Simulation summary

Formula	Theory	Remark	Result
a-Y0.76Sr0.24Ox	r2SCAN with HSE06's shift	a learned potential made the glass	computed optical band gap Eg from the Tauc plot 4.87 eV; n at 633 nm 1.934
amorphous Si81Na19 oxide	r2SCAN+rVV10	a learned potential made the glass	gravimetric density 2.270 g/cm³; Young's modulus of elasticity 57.7 GPa; mean cationic coordination number ⟨CN⟩ 4.20; average bond length 1.808 Å; energy of formation from the elements -2.89 eV per atom
a-Si0.72K0.28O1.58	r2SCAN with HSE06's shift	a learned potential made the glass	computed optical band gap Eg from the Tauc plot 6.36 eV; n at 633 nm 1.472
Zr-Al-Hf-La-O-N glass (cation ratio Zr:Al:Hf:La = 64:17:14:5, N/(N+O) = 0.38)	r2SCAN+rVV10	a learned potential made the glass	gravimetric density 5.813 g/cm³; Young's modulus of elasticity 140 GPa; mean cationic coordination number ⟨CN⟩ 5.70; average bond length 2.134 Å; energy of formation from the elements -2.79 eV per atom